Computed values

Al₄GaInP₆ (space group P3m1), neutral P vacancy (site 4 of 6), pure-element reservoirs, 48-atom supercell
functional: HSE
remark: doubtful: it includes the strain energy of another functional's geometry
energy of formation: 4.5 eV

Al₄C₆HfZr₂ (space group R3̄m), neutral Al on the Hf site, pure-element reservoirs, 52-atom supercell
functional: r²SCAN+SOC
remark: doubtful: it includes the strain energy of another functional's geometry
energy of formation: 4.2 eV